Task: estimate the DD-PBE0 on HSE06 geometries result for a Si substitutional on B neighboring a N-site vacancy in cubic BN (charge +1, spin 1/2, about Cs symmetry).
Answer: net spin on all the B atoms 0.64 electrons, net spin on all the N atoms 0.20 electrons and net spin on all the Si atoms 0.16 electrons

Task: estimate the PBEsol on HSE06 geometries result for a B substitutional on Ga neighboring a Li substitutional on Ga in wurtzite GaN (charge -1, spin 1/2, about C1 symmetry).
Answer: net spin on all the B atoms -0.01 electrons, net spin on all the Ga atoms 0.01 electrons, net spin on all the Li atoms 0.01 electrons and net spin on all the N atoms 0.98 electrons